First-principles data

Task: estimate the LDA result for La2AsO2 (space group I4/mmm) (remark: doubtful: it includes the strain energy of another functional's geometry).
Answer: formation energy per atom -2.80 eV/atom

Q: What does PW91 give for the hafnium tungsten titanium silicide HfW2TiSi8 (space group Amm2)?
A: The formation energy per atom is -0.20 eV/atom.

Task: estimate the PBE+U result for the lithium manganese iron oxide Li2MnFeO4 (space group C2/c).
Answer: formation energy per atom -2.06 eV/atom

Task: estimate the MACE-MPA-0 (machine-learned potential) result for intermetallic Hf2W (space group Fmmm).
Answer: formation energy per atom 0.15 eV/atom

Q: What does PBEsol give for AlNbO4 (aluminum orthoniobate) (space group P-4m2)?
A: The formation energy per atom is -2.73 eV/atom.

Q: What does r2SCAN give for HfZr2O6 (space group P-3m1) (remark: doubtful: it includes the strain energy of another functional's geometry)?
A: The formation energy per atom is -3.78 eV/atom.

Q: What does PBEsol give for MgLuIn3Tl3 (space group P-4m2)?
A: The formation energy per atom is -0.13 eV/atom.

Task: estimate the PBEsol result for hexagonal molybdenum monophosphide.
Answer: formation energy per atom -0.76 eV/atom

Q: What does PBE give for Ga7AlN2As6 (space group R3) (remark: doubtful: it includes the strain energy of another functional's geometry)?
A: The formation energy per atom is -0.15 eV/atom.

Q: What does r2SCAN+rVV10 give for La2GeBr2 (space group R-3m)?
A: The formation energy per atom is -1.87 eV/atom.

Task: estimate the SCAN result for Ta2Nb2CN3 (space group P-6m2) (remark: doubtful: it includes the strain energy of another functional's geometry).
Answer: formation energy per atom -0.92 eV/atom

Q: What does PBE+D3 give for MgGeO3 (magnesium metagermanate) (space group R32) (remark: doubtful: it includes the strain energy of another functional's geometry)?
A: The formation energy per atom is -2.05 eV/atom.
Experiment gives MgGeO3 (phase not stated) a formation enthalpy of -1208.3 kJ/mol, or -2.5046 eV/atom (298 K).